Simulation summary

Q: What does PET-OMat-S (machine-learned potential) give for a germanium-for-niobium substitution (GeNb) in Nb₂AlC MAX phase (space group P6₃/mmc) (1/16 substitution)?
A: The substitution energy E_sub is 3.9 eV.

Task: estimate the HSEsol+SOC result for Sc₄Ni₃Sn (space group C2/m).
Answer: N(E) within ~0.4 eV of E_F 0.490 states/eV per atom

Q: What does TPSS give for a neutral magnesium-site vacancy (VMg) (4-fold site) in Mg₃CdSn₂O₈ (space group C2/m) (28-atom simulation cell) (remark: doubtful: the moment doesn't fit the electron count, so bands are partly filled on this k-mesh)?
A: The net spin magnetic moment per cell is 1.042 Bohr magnetons and the maximum site-projected spin moment is 0.277 Bohr magnetons.

Task: estimate the r2SCAN+D3(BJ) result for Ni₅SiS₂ (space group I4/mmm).
Answer: N(E) within ~0.4 eV of E_F 0.547 states/eV per atom

Q: What does DFT-PBEsol give for the (10-10) facet of WNi₂ (space group P6/mmm) (14.0 Å slab)?
A: The surface formation energy is 3.0 J m-2.

Task: estimate the HISS result for the (001) facet of IrNiO₄ (space group P2/c) (10.0 Å slab).
Answer: magnetization M 0.2 μ_B/atom

Q: What does DFT-HSE06 give for a neutral Mn-on-Pd antisite in MnPdO4 (space group P21/c) (36-atom cell)?
A: The theoretical max. energy gap near E_F is 1.336 eV, the theoretical energy gap between occupied and unoccupied states is 1.336 eV, the net spin magnetic moment per cell is 3 Bohr magnetons and the maximum site-projected spin moment is 2.924 Bohr magnetons.

Q: What does DFT-r2SCAN give for CaCo₄As₂ (space group P4₂/mnm)?
A: The N(E) within ~0.4 eV of E_F is 0.702 states/eV per atom, the degree of spin polarisation around E_F is -44.79 % and the maximum site-projected spin moment is 1.731 Bohr magnetons.